Calculated properties

compound	space group	system	experiment	functional	remark	result
CaSrPb₂O₆	P4/mmm	-	-	SevenNet-l3i5 (machine-learned potential)	-	lowest optical phonon at the zone centre (negative if imaginary) -220.7 cm⁻¹
In₄Ga₂P₃As₃	Cm	+1.5% (001) biaxial strain	-	PET-OMat-S+D3(BJ) (machine-learned potential)	-	energy relative to the unstrained cell 4.466 meV/atom; mean in-plane stress, positive in tension 1.857 GPa
Mn₃PtCo₂Sb₃	P3m1	-	-	DFT (PBEsol)	-	density 9.252 g/cm³; mean distance to the nearest neighbour 2.474 Å; lattice constant a 4.135 Å; lattice constant c 10.22 Å; mean distance from the Co site to its 8 nearest neighbours 2.497 Å
Te	P3₁21	-	band gap 0.33 eV (hexagonal)	HSE06@PBE	-	calculated band gap 0.69 eV
IrNi₇Si₈	Cm	-	-	DFT (PBEsol)	-	density of states within about 0.4 eV of the Fermi level 0.266 states/eV per atom
VFeC	P3m1	ε_[0001] = +0.8%, uniaxial	-	DFT (PBEsol)	doubtful	net magnetic moment 0.37 μB per atom
Ba₂TiRuO₆	Fm3̄m	-	-	DFT (PBE)	-	volume 13.1 Å³ per atom
pyrite-type PtSb₂	-	-	-	DFT-LDA	-	lowest optical phonon at the zone centre (negative if imaginary) 75.77 cm⁻¹
Sr₂SnTiO₆	Amm2	-	-	DFT (PBEsol)	-	formation energy -2.69 eV per atom
HfSiC₂	P3m1	applied [11̄00]–[0001] shear of +0.75%	-	DFT (PBE)	-	energy relative to the unstrained cell 0.038 meV/atom; shear stress 0.121 GPa
MgZn₆O₇	C2/m	-	-	DFT (PBEsol)	without LO-TO splitting	highest zone-center phonon frequency 514 cm⁻¹
In₂AlAsSb₂	P3m1	-1.6% (0001) biaxial strain	-	DFT (PBEsol)	-	lattice constant a 4.343 Å; lattice constant c 10.98 Å; density 5.323 g/cm³; mean distance to the nearest neighbour 2.663 Å; shortest distance from As to its first shell of neighbours 2.591 Å; longest distance from As to its first shell of neighbours 2.643 Å
zincite (ZnO)	-	-	band gap 3.2 eV (300 K)	GW (G0W0 from PBEsol)	-	calculated band gap 2.05 eV
ZrMo₂O₈	-	2D sheet, strained +2% along both in-plane axes	-	HSE06@PBE	-	electron affinity 4.85 eV
Sb₂S₃	Pnma	ε_[010] = -1.5%, uniaxial	-	PBE+D3(BJ)	without LO-TO splitting	highest zone-center phonon frequency 327 cm⁻¹
Ba₃LaTa₃O₁₂	R3m	-	-	DFT (PBEsol)	-	volume 13.8 Å³ per atom